a-SiO2 functionalized with OH at 4.1 groups/nm², surface O atom (bonded to H and Si, and to Mg of the adsorbate; 0.4 Å below the adsorbate-free surface's top heavy atom; one of 2 alike) beside intact adsorbed MgCp2, at a coverage of 0.69/nm²; r2SCAN ΔSCF on r2SCAN+rVV10 geometries (remark: its lab check passed, but had no case like this; one small patch, and a learned potential made the glass; the surface is metastable, as it has a lower form; partly dissociated, with a bond stretched by over 18%); O 1s binding energy (referenced to the vacuum level of the adsorbate-free surface, calibrated to one measured line) 538.37 eV; ΔEB(O 1s) relative to the substrate line 0.17 eV; initial-state component of the O 1s binding energy shift with respect to the substrate line 0.16 eV; final-state contribution to the O 1s core-level shift relative to the substrate peak 0.01 eV
amorphous InGaZnO4 with 6.9 OH per nm², O atom (in C4H13N2OSn; bonded to H and Sn; donating an H bond to O) of the adsorbed product of the step O-Sn(NMe2)3* + H2O → O-Sn(NMe2)2(OH)* + HNMe2 (earlier: Sn(NMe2)4 binds at O-H and loses NMe2 as HNMe2), coverage 0.86 per nm²; PBEsol ΔSCF on r2SCAN+rVV10 geometries (remark: its lab check passed, but had no case like this; one small patch, and a learned potential made the glass; the surface is metastable, as it has a lower form; the product may have lower forms); O 1s binding energy (referenced to the vacuum level of the adsorbate-free surface, calibrated to one measured line) 535.35 eV; ΔEB(O 1s) relative to the substrate line 0.71 eV
hydroxylated monoclinic HfO2(-111), with 2.3 terminal OH, 2.3 bridging OH and 2.3 H2O per nm², surface O atom (bonded to 2 H and Hf; donating an H bond to F; 0.2 Å below the adsorbate-free surface's top heavy atom) beside reacted hexafluorobutadiene (split into F (on Hf) and C4F5 (on O)), coverage 0.76 per nm²; r2SCAN ΔSCF on r2SCAN+rVV10 geometries (remark: its lab check passed, but had no case like this; other products may be lower); O 1s binding energy (referenced to the vacuum level of the adsorbate-free surface, calibrated to one measured line) 538.90 eV; ΔEB(O 1s) relative to the substrate line 4.17 eV; initial-state component of the O 1s binding energy shift with respect to the substrate line 2.22 eV; final-state contribution to the O 1s core-level shift relative to the substrate peak 1.95 eV
bare θ-TaN(0001), ending in Ta, O atom (in C6MoO6; bonded to C, and to 3 Ta of the surface; one of 2 alike) of reacted Mo(CO)6 (split into C5MoO5 (on Ta) and CO (on Ta)), at a coverage of 1.12/nm²; PBEsol ΔSCF on r2SCAN+rVV10 geometries (remark: its lab check passed, but had no case like this; the surface is metastable, as it has a lower form; other products may be lower); O 1s core-level binding energy relative to EF (calibrated against one experimental peak) 532.72 eV
clean MgO(100) surface, O atom (bonded to C and Si, and to Mg of the surface; one of 4 alike) of intact adsorbed Si(OEt)4, at a coverage of 0.71/nm²; HSE06 ΔSCF on r2SCAN+rVV10 geometries (remark: its lab check passed, but had no case like this); O 1s binding energy (referenced to the vacuum level of the adsorbate-free surface, calibrated to one measured line) 536.36 eV; ΔEB(O 1s) relative to the substrate line 2.67 eV
bare NiSi(010), in the setting Pnma, whose b is the shortest axis, O atom (bonded to C and Ti) of intact adsorbed Ti(OMe)4, coverage 0.89 per nm²; PBEsol ΔSCF on r2SCAN+rVV10 geometries (remark: its lab check passed, but had no case like this; the thin slab distorts; the surface is metastable, as it has a lower form; partly dissociated, with a bond stretched by over 18%); O 1s core-level binding energy relative to EF (calibrated against one experimental peak) 531.98 eV
amorphous SiO2 on the (001) surface of β-Ga2O3, mean line of the regular O atoms inside the β-Ga2O3 in a stack; HSE06 ΔSCF (remark: one small model of the interface); core-level O 1s binding energy (from the valence band maximum of β-Ga2O3, calibrated to one measured line) 527.90 eV
OH-terminated bixbyite Y2O3(111) with a bridging OH density of 3.1 nm⁻², surface O atom (bonded to 3 Y, and to Ti of the adsorbate; 1.0 Å below the adsorbate-free surface's top heavy atom) beside the adsorbed product of the step O-H* + TiCl4 → O-TiCl3* + HCl, at a coverage of 0.52/nm²; PBEsol ΔSCF on r2SCAN+rVV10 geometries (remark: its lab check passed, but had no case like this; the product may have lower forms); O 1s binding energy (referenced to the vacuum level of the adsorbate-free surface, calibrated to one measured line) 534.07 eV; ΔEB(O 1s) relative to the substrate line 0.93 eV
Ti3AlC(001)/amorphous HfO2/Ti3AlC(001), added O atom (bonded to 1 Al at 1.82 Å and 2 Hf at 2.00 to 2.13 Å; 1.8 Å into the amorphous HfO2 from the electrode's outer plane) at interstitial O (1.8 Å into the amorphous HfO2 from the electrode's outer plane) in a stack; LAK ΔSCF on r2SCAN geometries (remark: atoms' shifts narrowly missed their lab check; one small model of the interface; the stack's own moments are left out; the oxide's binding energies are probably too high); O 1s BE (vs. EF, calibrated to one measured line) 530.96 eV
hydroxyl-covered monoclinic ZrO2(-111) with a bridging OH density of 4.5 × 10¹⁴ cm⁻², surface O atom (bonded to H and Zr; accepting an H bond from N, accepting an H bond from O; 0.4 Å above the adsorbate-free surface's top heavy atom) beside intact adsorbed NH3, at a coverage of 0.75/nm²; PBEsol ΔSCF on r2SCAN+rVV10 geometries (remark: its lab check passed, but had no case like this; a bond of the surface opens); O 1s binding energy (referenced to the vacuum level of the adsorbate-free surface, calibrated to one measured line) 535.58 eV; ΔEB(O 1s) relative to the substrate line 0.75 eV
bare Ti(0001), O atom (in C4MoO4; bonded to C) of reacted Mo(CO)6 (split into C4MoO4 (on Ti), C (on Ti), O (on Ti) and CO (on Ti)), coverage 0.84 per nm²; PBEsol ΔSCF on r2SCAN+rVV10 geometries (remark: its lab check passed, but had no case like this; other products may be lower; a charge-transfer final state, so the main line may lie higher); O 1s core-level binding energy relative to EF (calibrated against one experimental peak) 532.03 eV
fluorinated wurtzite ZnO(10-10), with 11.9 F per nm², surface O atom (bonded to 2 Zn, and to Si of the adsorbate; 1.3 Å below the adsorbate-free surface's top heavy atom) beside reacted SiCl4 (split into Cl3Si (on O) and Cl (on Zn)), coverage 0.75 per nm²; r2SCAN ΔSCF on r2SCAN+rVV10 geometries (remark: its lab check passed, but had no case like this; the surface is metastable, as it has a lower form; other products may be lower); O 1s binding energy (referenced to the vacuum level of the adsorbate-free surface, calibrated to one measured line) 538.47 eV; ΔEB(O 1s) relative to the substrate line 1.30 eV; initial-state component of the O 1s binding energy shift with respect to the substrate line 0.49 eV; final-state contribution to the O 1s core-level shift relative to the substrate peak 0.81 eV